{"formula": "Rh", "sg": "Fm3̄m, No. 225", "case": "under [210] uniaxial tensile stress", "xc": "DFT-PBEsol", "remark": "the same calculation in r2SCAN missed its lab check", "ideal tensile strength (first peak of the true stress) [GPa]": 24.1}
{"formula": "amorphous SiO2 with 4.1 OH per nm²", "case": "reaction Ru(acac)2(CO)2 → Ru(acac)2(CO)* + CO (Ru(acac)2(CO)2 = bis(acetylacetonato)dicarbonylruthenium) at a full inhibitor layer of (dimethylamino)trimethylsilane (bound by SiMe3(NMe2) + H* → SiC3H9* + C2H7N; 2.8 per nm²), less one molecule per cell,, 1.45 nm² cell", "xc": "optB88-vdW//r²SCAN+rVV10", "remark": "not checked against measurements; one patch of a glass that a learned potential made; the slab has a lower form", "reaction energy (from the separated reactants to the adsorbed products) [eV]": 0.52, "reaction energy (from the separated reactants to the separated products) [eV]": 0.74}
{"formula": "ZnInGaO₄", "sg": "R3m, No. 160", "case": "Sc_Ga, ordered supercell, charge state 0, 1E+20 defects/cc, isotropic average", "xc": "PBEsol (partly with r²SCAN force constants) + T-matrix and Boltzmann transport", "remark": "the same calculation in r2SCAN missed its lab check; the real, disordered material conducts heat much less well; probably a little high, from the phonon mesh", "reduction of the lattice thermal conductivity at 300 K [%]": 2.1, "added thermal resistivity at 300 K [m K/kW]": 0.94}
{"formula": "ligand redistribution MoF₆(g) + AlCl₃(g) → MoClF₅(g) + AlCl₂F(g)", "xc": "r²SCAN-D4//ωB97X-D3(BJ)", "remark": "not checked against measurements", "reaction enthalpy at 298 K [kJ/mol]": 4.2}
{"formula": "monoclinic ZrO2", "sg": "P21/c", "case": "Ta on Zr's site", "xc": "DD-RSH-CAM", "remark": "a lower state may be missing; this method missed its lab check on levels", "zero phonon line (hole capture at charge 0) [eV]": 5.24, "relaxation energy (hole capture at charge 0) [eV]": 0.97, "mean phonon energy (hole capture at charge 0) [meV]": 82, "lower bound on the Huang Rhys factor (hole capture at charge 0)": 11.8, "classical barrier to nonradiative capture (hole capture at charge 0) [eV]": 4.69, "emission peak if radiative (hole capture at charge 0) [eV]": 4.27}
{"formula": "pristine p(2×2)-reconstructed Si(100) with buckled dimers", "case": "Cl atom (bonded to Si of the surface; one of 2 alike) of reacted Cl2 (split into 2 × Cl (on Si)), adsorbate coverage of 0.85 per nm²", "xc": "PBEsol ΔSCF on r²SCAN+rVV10 geometries", "remark": "other products may be lower", "core-level Cl 2p3/2 binding energy (from the vacuum level of the adsorbate-free surface, calibrated to one measured line) [eV]": 203.92}
{"formula": "[MnCl₂(OH)(H₂O)]⁻(aq)", "case": "tetrahedral, sextet", "xc": "ωB97M-V/SMD//B3LYP-D4 with no outer waters", "Wiberg bond order from Mn to Cl": 0.33, "Wiberg bond order from Mn to hydroxide": 0.35, "Wiberg bond order from Mn to water": 0.14}
{"formula": "Si(NH₂)₃–SiH₃ molecule in water", "case": "reactant state, dash marks the bond to be attacked", "xc": "ωB97M-V/SMD//B3LYP-D4", "Si-Si Wiberg bond order (bond to the leaving group)": 0.89, "intrinsic atomic orbital charge on the central Si [e]": 1.40, "intrinsic atomic orbital charge on the leaving Si [e]": 0.28, "HOMO energy [eV]": -9.046, "LUMO energy (may be a diffuse state) [eV]": 1.002}
{"formula": "asymmetric 48.2° grain boundary (5 -7 1)/(-1 -1 1) (Σ15) in bcc W", "xc": "DFT-r2SCAN", "radius of the largest interstitial hole, to the nearest nucleus [Å]": 2.29}
{"formula": "an isolated pair of neutral Cl and W atoms", "case": "lowest electronic state found, relative to the separate atoms", "xc": "scalar-relativistic CCSD(T)", "remark": "not checked against measurements; lacks spin-orbit coupling, which matters here", "interaction energy (1.6 Å apart) [eV]": 5.635, "interaction energy (1.8 Å apart) [eV]": -0.716, "interaction energy (2 Å apart) [eV]": -3.246}
{"formula": "reaction SiH2I2* → SiH2I* + I* on Si-terminated PtSi(011) (axes b < a < c) precovered with 6.3 Cl per nm²", "case": "in-plane cell area 1.58 nm²", "xc": "optB88-vdW//rev-vdW-DF2", "remark": "the same calculation in rev-vdW-DF2 missed its lab check on clean surfaces' barriers; the surface itself rearranges; the barrier may be too high, as the path starts above the reactants' lowest state; the layer rearranges into a higher form than its reference, and a lower one may exist", "activation barrier from the adsorbed reactant [eV]": 1.69, "reverse activation barrier from the separately adsorbed products [eV]": 1.38}
{"formula": "alpha-GeSe", "sg": "Pnma, No. 62", "case": "Si_Ge, chemical potentials referenced to the elemental phases", "xc": "DFT-HSE06", "remark": "not checked against measurements", "formation energy with Fermi level in mid gap [eV]": 0.45, "most stable charge with Fermi level in mid gap [e]": 0.00, "formation energy with Fermi level at valence band top (charge 0) [eV]": 0.45}
{"formula": "α-SnO", "sg": "P4/nmm", "case": "interstitial Ag, with the pure elements as reservoirs", "xc": "DFT-HSE06", "remark": "an unsure finite-size correction; a lower state may be missing; not checked against measurements", "formation energy with Fermi level in mid gap [eV]": 2.35, "most stable charge with Fermi level in mid gap [e]": 1, "formation energy with Fermi level at valence band top (charge +1) [eV]": 2.18}
{"formula": "clean (0001) facet of Ru", "case": "hexafluoroacetylacetone (enol) adsorbed, A = 1.01 nm² per cell", "xc": "r²SCAN+rVV10", "change in the cell's dipole moment on adsorption (positive if its positive end points outward) [e Å]": -0.07, "change in work function on adsorption [eV]": 0.08, "zero-point correction to the adsorption energy [eV]": -0.04, "harmonic entropy of adsorption (250 °C, 1 bar) [J/(mol K)]": -228}
{"formula": "uncovered (110) face of molybdenum", "case": "C atom (bonded to 2 H, O and C) of intact adsorbed SiMe3(OEt), adsorbate coverage of 0.89 per nm²", "xc": "r²SCAN ΔSCF on r²SCAN+rVV10 geometries", "remark": "not checked against measurements", "core-level C 1s binding-energy shift (relative to C bonded to 2 H, O and C in gaseous SiMe3(OEt), after adding the adsorbate-free surface's work function) [eV]": -0.77, "initial-state part of the C 1s shift (relative to C bonded to 2 H, O and C in gaseous SiMe3(OEt), after adding the adsorbate-free surface's work function) [eV]": 1.80, "final-state (screening) part of the C 1s shift (relative to C bonded to 2 H, O and C in gaseous SiMe3(OEt), after adding the adsorbate-free surface's work function) [eV]": -2.57}
{"formula": "gas-phase reaction ScF3 → ScF2 + F", "xc": "PBE0-D3(BJ)", "Sc-F distance to the leaving ligand in the reactant [Å]": 1.838, "total Wiberg-Mayer bond order to the leaving ligand": 0.78, "relaxed force constant of the bond that breaks [N/m]": 362, "Bader charge on the leaving ligand in the reactant [e]": -0.73, "electronic dissociation energy to unrelaxed fragments [kJ/mol]": 648}
{"formula": "gas-phase ion-pair formation e⁻ + Ga(MeCp) → Ga⁺ + MeCp⁻ + e⁻", "xc": "ωB97M-V//ωB97X-D3(BJ)", "remark": "not checked against measurements", "thermochemical threshold energy at 0 K [eV]": 7.81}
{"formula": "gas-phase dissociative ionization e⁻ + B(tBu)Cl2 → B(tBu)Cl + Cl⁺ + 2 e⁻", "xc": "CCSD(T)//ωB97X-D3(BJ)", "remark": "not checked against measurements", "thermochemical threshold energy at 0 K [eV]": 18.09}
{"formula": "gas-phase dissociation SeMe(NCO) → Se(NCO) + CH3", "xc": "CCSD(T)//ωB97X-D3(BJ)", "remark": "not checked against measurements", "bond dissociation energy at 0 K [eV]": 2.60}
{"formula": "Σ83 (119)[1-10] symmetric tilt grain boundary in rock-salt MgO", "xc": "DFT-HSE06", "remark": "not checked against measurements", "work of separation [J/m²]": 0.84}
{"formula": "a-In-Ga-O (cation ratio In:Ga = 3:1)", "case": "O atom (bonded to 3 In and 1 Ga; to 2 In and 1 Ga without the defect; 2.75 Å from the defect) at interstitial H (charge -1; as H on metal; nearest metals In at 1.7 Å, Ga at 2.3 Å, In at 3.0 Å, Ga at 3.2 Å and Ga at 3.2 Å)", "xc": "DFT-r2SCAN", "remark": "not checked against measurements; a learned potential made the glass; the structure isn't a minimum in HSE06; usually not the lowest form at this charge; includes a lasting rearrangement of the glass; without the cell's charged background, about 0.2 eV higher per unit of positive charge; with the core hole its sign may differ", "initial-state O 1s binding-energy shift (relative to its element's mean in the defect-free film) [eV]": 0.08, "initial-state O 1s binding-energy shift (relative to the same atom without the defect) [eV]": -0.42}
{"formula": "free-standing (001)-cut slab of Pbca TiO₂ (brookite) containing 6 layers of metal atoms", "case": "indices in the a, b, c = 9.2, 5.4, 5.1 Å setting, adsorbate-free", "xc": "LDA on r²SCAN+rVV10 geometries", "remark": "not checked against measurements", "surface energy (mean of both faces) [J/m²]": 1.33, "magnitude of the difference between its faces' vacuum levels [eV]": 0.00}
{"formula": "HfO₂ with the monoclinic P21/c structure and 6.25% cationic substitution by Ce", "case": "coherent with the (001) plane of the polar phase at 0% biaxial strain, in its own most stable orientation, one SQS supercell (Hf₃₀Ce₂O₆₄)", "xc": "DFT (LDA)", "remark": "not checked against measurements", "shortest edge of the pseudocubic cell [Å]": 5.006, "middle edge of the pseudocubic cell [Å]": 5.200, "longest edge of the pseudocubic cell [Å]": 5.231}
{"formula": "AlMe3 adsorbed on amorphous Al2O3 with 7.2 OH per nm²", "case": "0.90 intact molecules per nm²", "xc": "r²SCAN+rVV10", "remark": "one small patch, and a learned potential made the glass; the surface is metastable, as it has a lower form; at best metastable, as a reacted form is lower in r2SCAN+rVV10; a bond of the surface opens", "net Bader charge on the adsorbate [e]": 0.03, "vacuum level shift on adsorption [eV]": 0.68}
{"formula": "Pb–S bond cleavage on electron attachment to gas-phase PbS giving S⁻ and neutral Pb", "xc": "B2GP-PLYP-D3(BJ)//ωB97X-D3(BJ)", "remark": "not checked against measurements; an atom's spin-orbit lowering may be too small", "thermochemical threshold energy at 0 K [eV]": 1.88}
{"formula": "4H-SiC", "case": "F_C–V_Si, C at the h site, Si at the k site, total moment 0 μB for q = -1 and 1 μB for q = -2, metastable geometry for q = -2", "xc": "DD-r²SCAN", "remark": "a lower electronic state was found; such barriers missed their lab check, and real ones can be far lower", "Marcus capture barrier (electron capture at charge -1) [eV]": 0.00}
{"formula": "gas-phase DEA reaction SnHI₂ + e⁻ → SnI₂ + H⁻", "xc": "ωB97M-V//ωB97X-D3(BJ)", "remark": "not checked against measurements", "thermochemical threshold energy at 0 K [eV]": 0.49}
{"formula": "AlN (wurtzite), Zn content 16.7% and Si content 16.7% of cation sites", "case": "zero pressure, one Al₃₂Zn₈Si₈N₄₈ SQS", "xc": "r²SCAN+rVV10", "longitudinal sound speed along c at open circuit [km/s]": 10.33}
{"formula": "elementary step SiCl₂F₂* + * → SiClF₂* + Cl* on Mo₃Si(110) with Si termination", "xc": "harmonic transition-state theory on optB88-vdW//rev-vdW-DF2", "remark": "the same calculation in rev-vdW-DF2 missed its lab check on barriers; DFT didn't follow the whole path", "log10 of the forward rate constant in s⁻¹ (200 °C)": 8.2, "log10 of the forward rate constant in s⁻¹ (300 °C)": 8.8, "log10 of the forward rate constant in s⁻¹ (400 °C)": 9.3, "log10 of the backward rate constant in s⁻¹ (300 °C, per site at unit coverages)": 0.6, "log10 of the reaction probability per collision from the gas (300 °C)": -3.7}
{"formula": "amorphous HfO₂ surface with an OH density of 6.7 nm⁻²", "case": "reaction [CH3S]* + HfCp(NMe2)3 → NMe2* + [CH3S]Hf(C5H5)(NMe2)2 (HfCp(NMe2)3 = (cyclopentadienyl)tris(dimethylamido)hafnium) at a full inhibitor layer of methanethiol (bound by MeSH + OH* → CH3S* + H2O; 3.3 per nm²), less one molecule per cell,, A = 1.19 nm² per cell", "xc": "HSE06-D3(BJ)//r²SCAN+rVV10", "remark": "not checked against measurements; one patch of a glass that a learned potential made", "transition-state energy (relative to the separated reactants) [eV]": -0.24, "activation barrier (from the adsorbed state) [eV]": 1.26, "reaction energy (from the separated reactants to the adsorbed products) [eV]": -1.09, "reaction energy (from the separated reactants to the separated products) [eV]": 0.20}
{"formula": "Hf(OEt)4 adsorbed on TiN(111), with a full layer of O in the places of the next N, and H on one O in three", "case": "0.62 intact molecules per nm²", "xc": "r²SCAN+rVV10", "remark": "not checked against measurements; an idealized termination; counts from the monomer, though the vapour can be largely dimers; at best metastable, as a reacted form is lower in r2SCAN+rVV10", "adsorption energy (negative if bound) [eV]": -2.63}
{"formula": "gas-phase dissociative electron attachment e⁻ + Ge(allyl)2 → Ge(allyl) + allyl⁻", "xc": "PBE0-D3(BJ)//ωB97X-D3(BJ)", "remark": "not checked against measurements", "thermochemical threshold energy at 0 K [eV]": 1.53}